Relaxed structures from a DFT study of an ordered monolayer of the amine C8H19N (R-NH2 → RNH2*, R = octyl) on bare tetragonal SrTiO3(001), SrO-ended

They can include metastable forms, forms that only their symmetry keeps from distorting, and reference structures, such as a clean host or a free molecule. Many lattices were held, and may come from another functional. Learned potentials proposed many of the starting structures, and made any amorphous part.

A slab (24 C, 57 H, 3 N, 28 O, 12 Sr and 8 Ti atoms), relaxed in rev-vdW-DF2 with the first 20 atoms held:
132
Lattice="5.5023 0 0 0 11.0046 0 0 0 42" pbc="T T F"
O 5.495 0.001 1
O 2.754 2.752 1
O 5.495 5.503 1
O 2.754 8.255 1
Sr 2.751 0.003 1.193
Sr 5.499 2.754 1.193
Sr 2.751 5.505 1.193
Sr 5.499 8.256 1.193
Ti 5.501 0.002 2.918
O 1.31 1.441 2.95
Ti 2.749 2.753 2.918
Ti 5.501 5.505 2.918
O 1.31 6.943 2.95
Ti 2.749 8.256 2.918
O 4.061 1.313 2.957
O 4.188 4.064 2.958
O 1.437 4.192 2.951
O 4.061 6.816 2.957
O 4.188 9.567 2.958
O 1.437 9.694 2.951
O 0.005 0.007 4.932
O 2.739 2.747 4.94
O 0.002 5.51 4.939
Sr 2.748 5.513 4.942
O 2.754 8.24 4.941
Sr 5.498 2.75 4.951
Sr 5.502 8.266 4.951
Sr 2.749 11.002 4.951
O 1.385 1.373 6.933
O 4.134 1.395 6.9
Ti 2.74 2.756 6.929
O 1.347 4.104 6.911
O 4.088 4.165 6.882
Ti 5.494 5.511 6.94
O 1.396 6.854 6.91
O 4.151 6.903 6.937
O 1.371 9.622 6.894
O 4.112 9.641 6.912
Ti 5.499 0.015 6.961
Ti 2.756 8.263 6.952
Sr 2.746 0.014 8.706
Sr 5.442 2.779 8.732
Sr 2.722 5.487 8.662
Sr 0.045 8.307 8.703
O 2.817 2.786 8.904
O 0.012 5.454 8.901
O 2.709 8.228 8.909
O 5.499 10.98 8.879
H 1.964 2.685 10.51
H 4.954 6.354 10.465
H 3.672 7.459 10.577
N 4.583 7.183 10.987
N 1.146 2.678 11.176
H 3.029 9.475 11.225
N 2.858 10.477 11.365
H 4.909 10.817 11.49
H 1.086 1.742 11.589
H 1.395 4.676 11.73
H 3.912 1.226 11.833
H 2.006 10.556 11.929
C 3.996 0.138 12.024
C 1.298 3.689 12.224
C 4.599 7.055 12.444
H 3.422 3.531 12.611
H 1.251 7.069 12.656
H 0.495 8.667 12.721
H 0.359 3.742 12.811
H 4.479 6.001 12.774
H 3.736 7.608 12.861
C 0.379 7.619 13.062
C 2.473 3.459 13.179
C 4.103 10.909 13.53
H 2.417 2.418 13.557
H 4.204 9.827 13.737
H 0.717 0.31 13.755
H 5.184 1.741 13.895
H 3.153 0.22 14.006
H 2.564 5.459 14.014
C 5.257 0.672 14.173
C 2.498 4.414 14.371
C 0.382 7.562 14.59
H 4.609 4.224 14.805
H 1.536 4.338 14.916
H 0.319 6.507 14.922
H 2.522 7.72 14.879
H 1.677 9.272 14.883
H 4.967 8.054 14.972
C 1.601 8.223 15.233
C 3.644 4.131 15.342
C 5.298 0.551 15.696
H 3.582 3.079 15.681
H 1.905 0.974 15.915
H 0.864 2.399 16.047
H 5.368 10.489 15.981
H 4.336 0.91 16.111
H 3.732 6.105 16.223
C 0.943 1.332 16.334
C 3.654 5.054 16.56
C 1.57 8.2 16.762
H 0.254 4.842 17.024
H 2.867 9.911 17.047
H 2.681 4.974 17.084
H 1.499 7.152 17.111
H 3.707 8.358 17.055
H 0.649 8.701 17.117
C 2.786 8.866 17.405
C 4.782 4.755 17.546
C 0.988 1.218 17.858
H 4.71 3.702 17.881
H 3.097 1.641 18.047
H 1.059 0.153 18.146
H 2.058 3.061 18.203
H 0.032 1.582 18.283
H 4.847 6.726 18.416
C 2.144 1.996 18.486
C 4.778 5.679 18.763
C 2.756 8.853 18.934
H 4.155 10.507 19.207
H 1.39 5.472 19.257
H 3.805 5.591 19.281
H 2.638 7.812 19.288
H 4.909 8.9 19.281
H 1.857 9.394 19.286
C 4.007 9.472 19.557
C 0.406 5.391 19.749
C 2.202 1.87 20.007
H 0.324 4.371 20.159
H 2.348 0.822 20.314
H 3.028 2.464 20.432
H 1.265 2.222 20.469
H 0.397 6.096 20.595
H 3.949 9.492 20.656

A slab (24 C, 57 H, 3 N, 28 O, 12 Sr and 8 Ti atoms), relaxed in rev-vdW-DF2 with the first 20 atoms held:
132
Lattice="5.5023 0 0 0 11.0046 0 0 0 42" pbc="T T F"
O 5.495 0.001 1
O 2.754 2.752 1
O 5.495 5.503 1
O 2.754 8.255 1
Sr 2.751 0.003 1.193
Sr 5.499 2.754 1.193
Sr 2.751 5.505 1.193
Sr 5.499 8.256 1.193
Ti 5.501 0.002 2.918
O 1.31 1.441 2.95
Ti 2.749 2.753 2.918
Ti 5.501 5.505 2.918
O 1.31 6.943 2.95
Ti 2.749 8.256 2.918
O 4.061 1.313 2.957
O 4.188 4.064 2.958
O 1.437 4.192 2.951
O 4.061 6.816 2.957
O 4.188 9.567 2.958
O 1.437 9.694 2.951
O 0 0.003 4.927
Sr 2.75 -0.001 4.949
Sr 5.495 2.75 4.946
O 2.746 2.75 4.933
Sr 2.746 5.514 4.94
O 5.496 5.519 4.944
O 2.763 8.233 4.946
Sr 0 8.266 4.952
O 1.39 1.369 6.918
O 4.14 1.399 6.891
Ti 2.738 2.759 6.928
O 1.348 4.101 6.895
O 4.089 4.169 6.891
Ti 5.495 5.511 6.939
O 1.401 6.851 6.913
O 1.365 9.621 6.887
O 4.108 9.646 6.917
Ti 5.498 0.017 6.952
O 4.157 6.907 6.977
Ti 2.753 8.27 6.96
Sr 2.747 0.037 8.719
Sr 5.449 2.748 8.725
Sr 2.718 5.485 8.655
Sr 0.046 8.334 8.712
O 2.8 2.777 8.893
O 0.054 5.423 8.907
O 2.682 8.255 8.916
O 5.499 10.99 8.872
H 4.928 6.327 10.276
H 1.917 3.108 10.565
H 3.641 7.41 10.574
N 4.556 7.076 10.922
H 0.866 4.309 11.098
H 2.712 9.394 11.123
N 1.071 3.303 11.151
N 2.708 10.397 11.355
H 4.769 10.432 11.643
H 1.823 10.601 11.83
H 3.927 0.879 12.189
C 3.865 10.778 12.178
C 4.574 6.657 12.321
H 4.383 5.567 12.437
H 1.228 6.514 12.445
H 1.279 1.735 12.509
C 1.209 2.84 12.528
H 3.337 3.137 12.786
H 3.756 7.165 12.864
H 0.571 8.085 12.926
C 0.399 6.993 13.005
H 0.274 3.074 13.072
C 2.399 3.401 13.315
H 2.343 4.507 13.314
H 3.787 9.154 13.609
C 3.849 10.258 13.617
H 0.486 10.325 13.948
H 2.926 10.615 14.115
H 5.138 0.802 14.41
C 5.064 10.702 14.431
H 0.307 5.458 14.531
C 0.424 6.558 14.469
H 2.573 6.532 14.745
H 2.448 1.78 14.751
C 2.439 2.888 14.755
H 5.041 6.982 14.983
H 4.569 3.07 15.093
C 1.682 6.976 15.229
H 1.81 8.075 15.154
H 1.499 3.178 15.266
C 3.626 3.395 15.574
H 3.641 4.502 15.557
H 4.959 9.123 15.912
C 5.027 10.228 15.885
H 1.659 10.292 16.242
H 4.1 10.602 16.363
H 0.812 0.785 16.65
C 1.647 6.566 16.701
C 0.731 10.686 16.703
H 1.534 5.466 16.772
H 3.551 1.801 17.036
C 3.599 2.908 17.023
H 3.786 6.568 17.031
H 0.74 6.994 17.173
H 0.226 2.989 17.399
H 2.995 8.102 17.419
H 2.663 3.257 17.503
C 2.878 7.002 17.494
H 4.866 4.474 17.822
C 4.794 3.369 17.857
H 0.593 9.153 18.228
C 0.674 10.256 18.169
H 2.801 10.281 18.553
H 5.251 10.654 18.63
H 1.991 0.812 18.873
H 2.705 5.499 19.036
C 2.821 6.597 18.968
C 1.882 10.722 18.984
H 4.627 1.81 19.346
C 4.727 2.911 19.316
H 4.971 6.593 19.335
H 1.912 7.028 19.427
H 1.369 2.928 19.715
H 4.173 8.132 19.732
H 3.805 3.312 19.779
C 4.053 7.036 19.758
C 0.439 3.342 20.138
H 0.54 4.44 20.15
C 1.783 10.363 20.465
H 1.691 9.273 20.605
H 3.991 6.729 20.815
H 0.897 10.833 20.925
H 2.67 10.699 21.026
H 0.366 2.999 21.182

A slab (24 C, 57 H, 3 N, 28 O, 12 Sr and 8 Ti atoms), relaxed in rev-vdW-DF2 with the first 20 atoms held:
132
Lattice="-5.5023 5.5023 0 -5.5023 -5.5023 0 0 0 42" pbc="T T F"
O -8.251 -2.75 1
O -5.509 0.001 1
O -0.007 0.001 1
O -8.251 2.752 1
Sr -5.506 -2.748 1.193
Sr -8.254 0.002 1.193
Sr -2.751 0.003 1.193
Sr -5.506 2.754 1.193
O -4.192 -4.062 2.95
Ti -2.753 -2.749 2.918
Ti -5.504 0.002 2.918
Ti -0.002 0.002 2.918
O -4.192 1.441 2.95
Ti -2.753 2.753 2.918
O -6.817 -1.438 2.958
O -9.568 -1.311 2.951
O -4.065 -1.311 2.951
O -6.943 1.313 2.957
O -1.441 1.313 2.957
O -6.817 4.064 2.958
O -2.774 -2.753 4.935
Sr -5.508 -2.732 4.948
O -10.99 -0.005 4.94
Sr -8.244 0.009 4.939
O -5.469 0.013 4.937
Sr -2.767 0.009 4.944
Sr -5.504 2.743 4.945
O -2.776 2.733 4.941
Ti -5.501 -5.492 6.917
O -6.793 -4.045 6.9
Ti -8.251 -2.737 6.948
Ti -2.767 -2.741 6.938
O -4.215 -1.457 6.933
O -6.964 -1.286 6.851
O -1.465 -1.292 6.889
O -9.555 1.292 6.921
O -6.809 1.449 6.892
O -4.204 4.049 6.933
Ti -5.504 0.004 6.97
O -4.05 1.304 6.98
Sr -8.226 -0.001 8.681
Sr -2.694 0.034 8.718
Sr -5.61 2.807 8.7
Sr -5.499 -2.77 8.758
O -8.129 -2.706 8.899
O -5.582 -0.055 8.904
O -0.036 -0.022 8.893
O -8.234 2.73 8.882
H -3.619 2.58 10.4
H -5.168 -4.884 10.545
H -3.353 -1.833 10.686
H -4.597 -0.727 10.657
H -4.522 1.327 10.979
N -4.452 2.351 11.007
N -3.672 -0.928 11.083
N -4.854 -4.258 11.33
H -8.258 1.549 11.346
H -8.739 -0.166 11.47
C -9.007 0.866 11.799
H -5.53 -4.365 12.092
H -7.613 -2.222 12.353
C -4.222 2.784 12.383
C -3.726 -0.961 12.546
H -2.463 1.562 12.534
H -4.503 3.848 12.484
H -1.658 -0.382 12.74
H -7.423 3.382 12.783
H -4.404 -1.757 12.923
H -4.146 -0.003 12.907
C -2.788 2.566 12.862
H -4.912 2.231 13.046
C -2.335 -1.159 13.143
C -8.874 0.901 13.323
H -6.776 1.419 13.42
H -7.08 -0.317 13.452
H -3.727 -3.621 13.689
H -9.558 0.147 13.757
C -7.453 0.651 13.837
C -8.16 -2.826 14.373
H -6.352 -3.999 14.475
H -6.076 -2.257 14.484
H -8.533 -1.844 14.715
C -2.324 -1.124 14.673
H -3.327 1.927 14.84
C -6.742 -3.047 14.882
H -5.99 3.255 14.888
H -5.769 5.001 14.932
H -2.749 -0.164 15.022
H -3.001 -1.909 15.063
C -6.434 4.188 15.28
C -7.357 0.665 15.367
H -5.501 -0.451 15.487
H -5.295 1.299 15.539
H -7.766 1.619 15.75
H -8.011 -0.125 15.783
C -5.937 0.475 15.906
C -6.669 -3.078 16.404
H -4.788 -4.14 16.499
H -4.634 -2.388 16.624
H -7.118 -2.153 16.811
H -1.802 1.598 16.775
C -6.421 4.147 16.809
C -5.255 -3.243 16.95
H -4.532 3.103 16.951
H -9.896 -0.649 17.096
H -1.385 -0.436 17.211
H -7.058 3.312 17.155
C -5.859 0.425 17.435
C -5.018 3.99 17.398
H -3.953 -0.596 17.507
H -3.837 1.156 17.626
H -6.469 -0.42 17.808
H -6.32 1.336 17.857
C -4.43 0.288 17.966
C -5.212 -3.357 18.473
H -8.748 1.212 18.559
H -5.798 -4.241 18.781
H -3.222 -2.534 18.819
H -5.73 -2.487 18.916
C -4.995 3.864 18.922
C -3.791 -3.454 19.026
H -3.075 2.832 19.069
H -5.613 2.999 19.222
H -8.468 -0.907 19.251
H -5.482 4.748 19.372
C -9.085 -1.788 19.49
C -4.349 0.181 19.489
H -3.305 0.094 19.833
H -4.895 -0.703 19.856
H -4.788 1.065 19.977
H -3.783 -3.614 20.116
H -9.096 -1.899 20.585

A slab (24 C, 57 H, 3 N, 28 O, 12 Sr and 8 Ti atoms), relaxed in rev-vdW-DF2 with the first 20 atoms held:
132
Lattice="5.5023 0 0 0 11.0046 0 0 0 42" pbc="T T F"
O 5.495 0.001 1
O 2.754 2.752 1
O 5.495 5.503 1
O 2.754 8.255 1
Sr 2.751 0.003 1.193
Sr 5.499 2.754 1.193
Sr 2.751 5.505 1.193
Sr 5.499 8.256 1.193
Ti 5.501 0.002 2.918
O 1.31 1.441 2.95
Ti 2.749 2.753 2.918
Ti 5.501 5.505 2.918
O 1.31 6.943 2.95
Ti 2.749 8.256 2.918
O 4.061 1.313 2.957
O 4.188 4.064 2.958
O 1.437 4.192 2.951
O 4.061 6.816 2.957
O 4.188 9.567 2.958
O 1.437 9.694 2.951
O 0.006 0.009 4.94
O 0.008 5.489 4.936
Sr 2.749 5.504 4.938
O 2.747 8.258 4.929
Sr 5.5 8.273 4.938
Sr 2.748 0.004 4.955
Sr 5.496 2.739 4.954
O 2.74 2.751 4.952
O 1.416 1.335 6.948
O 4.165 1.42 6.927
O 1.314 4.075 6.942
O 4.063 4.193 6.909
Ti 5.494 5.505 6.919
O 1.426 6.822 6.89
O 4.18 6.933 6.884
Ti 2.745 8.261 6.939
O 1.321 9.574 6.907
O 4.074 9.675 6.915
Ti 5.495 0.012 6.976
Ti 2.736 2.754 6.963
Sr 5.449 2.773 8.749
Sr 2.743 5.53 8.684
Sr 5.493 8.254 8.663
Sr 2.745 10.994 8.738
O 2.803 2.782 8.917
O 5.497 5.549 8.888
O 2.75 8.205 8.883
O 0.01 10.957 8.905
H 1.885 2.982 10.633
H 0.014 5.954 10.593
N 1.032 3.071 11.229
H 4.198 10.262 11.341
N 3.231 10.598 11.394
H 2.528 8.638 11.534
H 0.984 4.026 11.613
N 5.428 6.082 11.635
H 3.258 6.208 11.575
H 1.29 9.887 11.719
H 0.898 1.069 11.808
H 3.984 4.589 11.766
H 3.249 0.461 11.94
H 0.097 7.058 11.897
C 2.326 9.614 12.011
C 4.095 5.649 12.066
C 0.997 2.062 12.286
H 4.389 2.297 12.655
H 1.933 2.037 12.895
C 5.331 2.286 13.239
C 2.396 9.535 13.537
C 3.928 5.769 13.579
H 5.424 3.294 13.685
H 1.794 5.372 13.671
H 0.314 8.998 13.743
H 1.419 7.618 13.844
H 3.391 9.157 13.846
H 5.104 0.238 13.923
H 2.815 3.941 13.856
H 3.859 6.839 13.859
H 2.317 10.563 13.944
C 2.728 5.008 14.141
H 4.855 5.394 14.052
C 1.293 8.673 14.153
C 5.253 1.247 14.357
H 0.724 1.209 14.887
H 3.171 1.568 14.854
C 4.149 1.534 15.374
C 2.633 5.11 15.664
C 1.242 8.764 15.679
H 4.301 2.545 15.797
H 0.537 4.594 15.833
H 4.647 8.283 15.868
H 1.635 3.216 15.973
H 2.507 6.169 15.958
H 0.213 6.887 16.015
H 1.136 9.826 15.974
H 3.596 4.792 16.109
H 2.212 8.429 16.098
H 3.915 10.509 16.091
C 1.505 4.275 16.269
C 0.109 7.95 16.302
C 4.082 0.515 16.51
H 5.066 0.474 17.019
H 2.013 0.867 17.033
C 2.997 0.822 17.542
C 1.42 4.366 17.793
C 0.035 8.065 17.825
H 4.83 3.842 17.916
H 3.167 1.831 17.964
H 3.436 7.587 17.969
H 0.427 2.472 18.089
H 1.295 5.424 18.094
H 5.434 9.13 18.108
H 2.381 4.039 18.237
H 4.501 6.198 18.165
H 2.746 9.802 18.247
H 0.992 7.726 18.27
C 0.283 3.529 18.38
C 4.386 7.264 18.434
C 2.93 10.804 18.676
H 3.918 10.749 19.171
H 0.859 0.184 19.25
C 1.857 0.118 19.716
C 0.169 3.636 19.899
C 4.287 7.408 19.952
H 2.056 1.084 20.208
H 5.458 4.671 20.208
H 4.105 8.457 20.239
H 4.867 2.994 20.293
H 1.109 3.33 20.388
H 3.467 6.799 20.364
H 5.222 7.09 20.442
H 1.808 10.349 20.499

A slab (8 C, 19 H, 1 N, 14 O, 6 Sr and 4 Ti atoms), relaxed in rev-vdW-DF2 with the first 10 atoms held:
52
Lattice="5.5023 0 0 0 5.5023 0 0 0 42" pbc="T T F"
O 5.495 0.001 1
O 2.754 2.752 1
Sr 2.751 0.003 1.193
Sr 5.499 2.754 1.193
Ti 5.501 0.002 2.918
O 1.31 1.441 2.95
Ti 2.749 2.753 2.918
O 4.061 1.313 2.957
O 4.188 4.064 2.958
O 1.437 4.192 2.951
O 5.482 0.034 4.937
O 2.774 2.728 4.939
Sr 5.499 2.748 4.941
Sr 2.747 5.499 4.949
O 1.309 4.061 6.839
O 1.442 1.315 6.921
Ti 2.754 2.746 6.936
O 4.065 4.192 6.909
Ti 5.501 5.5 6.949
O 4.191 1.444 6.986
Sr 0.054 2.792 8.691
Sr 2.702 5.438 8.739
O 2.675 2.853 8.886
O 0.08 5.429 8.887
H 3.44 1.942 10.239
H 4.679 0.772 10.476
N 3.84 1.223 10.894
H 4.953 3.691 11.437
H 0.665 2.465 11.913
C 4.102 1.84 12.193
C 5.195 2.92 12.2
H 3.158 2.293 12.548
H 4.361 1.057 12.929
H 0.869 5.369 12.853
H 1.92 4.123 13.532
C 5.316 3.606 13.561
C 0.944 4.629 13.674
H 4.354 4.107 13.784
H 5.444 2.837 14.347
H 2.015 1.608 14.399
C 0.929 5.348 15.025
H 3.035 0.345 15.092
H 5.459 0.363 15.147
C 2.06 0.856 15.209
H 0.973 4.597 15.838
H 3.136 3.345 15.942
C 2.024 1.57 16.561
H 1.051 2.085 16.673
H 4.142 2.079 16.68
C 3.16 2.578 16.735
H 2.065 0.817 17.371
H 3.102 3.097 17.705

A slab (8 C, 19 H, 1 N, 14 O, 6 Sr and 4 Ti atoms), relaxed in rev-vdW-DF2 with the first 10 atoms held:
52
Lattice="5.5023 0 0 0 5.5023 0 0 0 42" pbc="T T F"
O 5.495 0.001 1
O 2.754 2.752 1
Sr 2.751 0.003 1.193
Sr 5.499 2.754 1.193
Ti 5.501 0.002 2.918
O 1.31 1.441 2.95
Ti 2.749 2.753 2.918
O 4.061 1.313 2.957
O 4.188 4.064 2.958
O 1.437 4.192 2.951
Sr 2.751 0 4.941
O 5.48 0.007 4.933
O 2.769 2.75 4.943
Sr 0 2.753 4.951
O 1.443 1.317 6.884
Ti 2.753 2.756 6.938
O 1.329 4.08 6.88
O 4.068 4.188 6.94
Ti 0.003 0.008 6.955
O 4.186 1.441 6.952
Sr 2.728 0.003 8.678
Sr 0.047 2.778 8.747
O 2.663 2.751 8.907
O 0.059 5.492 8.88
H 3.507 2.621 10.567
H 4.744 0.53 10.912
N 4.339 2.563 11.202
C 4.527 1.214 11.76
H 4.23 3.255 11.95
H 1.088 1.641 12.204
H 3.627 0.834 12.295
H 0.97 4.691 12.362
C 0.215 1.188 12.715
C 0.578 5.289 13.209
H 5.501 1.842 13.583
H 5.165 4.766 13.554
H 2.622 3.483 13.818
H 2.439 0.476 14.076
C 1.598 5.311 14.35
C 2.153 3.935 14.716
H 1.32 3.259 14.987
H 1.132 0.269 15.244
H 4.164 2.132 15.31
H 4.008 4.645 15.583
C 3.171 3.972 15.857
C 3.728 2.593 16.217
H 2.895 1.931 16.519
H 2.703 4.424 16.754
H 0.13 3.277 17.038
C 4.78 2.637 17.325
H 5.175 1.633 17.551
H 4.356 3.049 18.256

A slab (8 C, 19 H, 1 N, 14 O, 6 Sr and 4 Ti atoms), relaxed in rev-vdW-DF2 with the first 10 atoms held:
52
Lattice="5.5023 0 0 0 5.5023 0 0 0 42" pbc="T T F"
O 5.495 0.001 1
O 2.754 2.752 1
Sr 2.751 0.003 1.193
Sr 5.499 2.754 1.193
Ti 5.501 0.002 2.918
O 1.31 1.441 2.95
Ti 2.749 2.753 2.918
O 4.061 1.313 2.957
O 4.188 4.064 2.958
O 1.437 4.192 2.951
O 5.489 0.003 4.943
Sr 5.497 2.749 4.94
O 2.765 2.754 4.935
Sr 2.746 5.501 4.948
O 1.438 1.309 6.891
O 4.203 1.454 6.935
O 1.286 4.046 6.89
O 4.045 4.211 6.937
Ti 5.492 5.501 6.936
Ti 2.741 2.751 6.959
Sr 2.693 0 8.738
Sr 0.006 2.748 8.678
O 2.718 2.756 8.885
O 0.078 5.497 8.908
H 4.735 5.377 10.535
N 3.904 5.447 11.172
H 4.604 1.865 11.616
H 2.19 2.069 11.634
H 3.763 4.559 11.661
C 4.026 1.061 12.114
C 2.664 1.62 12.528
H 2.014 0.782 12.847
H 4.608 0.795 13.021
H 1.002 3.8 13.178
H 3.489 3.44 13.38
C 2.771 2.642 13.658
C 1.44 3.279 14.055
H 0.72 2.482 14.326
H 3.215 2.154 14.548
H 5.218 5.305 14.838
H 2.254 5.086 14.925
C 1.575 4.262 15.219
C 0.244 4.842 15.695
H 5.092 4.019 16.044
H 2.073 3.753 16.068
H 1.019 1.213 16.445
H 3.988 1.384 16.498
C 0.395 0.375 16.81
C 4.558 0.911 17.314
H 3.934 0.097 17.721
H 0.956 5.427 17.651
H 4.691 1.662 18.108

A slab (14 O, 6 Sr and 4 Ti atoms), relaxed in rev-vdW-DF2 with the first 10 atoms held:
24
Lattice="5.5023 0 0 0 5.5023 0 0 0 42" pbc="T T F"
O 5.495 0.001 1
O 2.754 2.752 1
Sr 2.751 0.003 1.193
Sr 5.499 2.754 1.193
Ti 5.501 0.002 2.918
O 1.31 1.441 2.95
Ti 2.749 2.753 2.918
O 4.061 1.313 2.957
O 4.188 4.064 2.958
O 1.437 4.192 2.951
O 0.001 0.002 4.938
Sr 2.75 0.002 4.938
O 2.747 2.75 4.938
Sr 5.5 2.753 4.94
Ti 0 0.002 6.949
O 1.478 1.272 6.916
O 4.23 1.48 6.914
Ti 2.75 2.754 6.949
O 1.27 4.023 6.914
O 4.02 4.231 6.911
Sr 2.754 0.001 8.706
Sr 5.501 2.751 8.707
O 2.751 2.754 8.889
O 5.499 5.501 8.889
